Calculated properties

compound	space group	theory	index of refraction (n)	birefringence magnitude
cubic sodium hexafluorotantalate (NaTaF6)	#225	r²SCAN, of the electrons alone, at long wavelengths	1.342	0.000
KTaF6	Fm-3m	PBEsol, of the electrons alone	1.316	0.000